Calculated properties

According to HSE06, CaSn2Te3 [P4/mmm] has a calculated Eg of 0.5 eV.
At the HSE06 level, europium(II) metaborate (EuB2O4) [Pccn, #56] shows a calculated Eg of 3.2 eV.